{"compound": "BaNiSiGe", "space_group": "Pm", "method": "r²SCAN", "remark": "doubtful: the reference from which the result counts may be unsound", "mixing energy relative to BaNiGe2 and BaNiSi2 in the Cmcm structure [meV atom⁻¹]": 4.750}